When Zn solute at the fcc Rh Σ5 (001) twist boundary (solute concentration per unit boundary area: 1.38 nm⁻²) is calculated with PBEsol (remark: the same calculation in r2SCAN missed its lab check), the ΔE_seg of the lowest-energy segregation site vs. the most stable bulk Rh site (negative = favourable) is -0.26 eV.